Simulation summary

At the r2SCAN level, orthorhombic zinc platinum oxide Zn₂PtO₄ [Cmmm, no. 65] shows a softest optical mode frequency at q = 0 (negative if unstable) of 64.23 1/cm, a mean electronic dielectric constant ε_∞ of 4.977 and an orientationally averaged refractive index in the long-wavelength limit of 2.231.